Computed values

According to Boltzmann equation in r2SCAN+U, monoclinic Gd$_2$MoO$_6$ has a relative contribution of phonon coherences to the lattice thermal conductivity at room temperature (BTE, r2SCAN+U) of 19.55 % and a mean relative phonon linewidth at room temperature (r2SCAN+U) of 2.4 %.